Task: estimate the r²SCAN result for MnAg3Au6 [P-1].
Answer: mean Bader charge (Mn) 1.03 e, mean Bader charge (Ag) 0.21 e and mean Bader charge (Au) -0.28 e

Q: What does r²SCAN+U give for Sr<sub>2</sub>FeScO<sub>5</sub> [Cmc2<sub>1</sub>]?
A: The mean Bader charge (Sr) is 1.57 e, the mean Bader charge (Fe) is 1.76 e, the mean Bader charge (Sc) is 2.06 e and the mean Bader charge (O) is -1.39 e.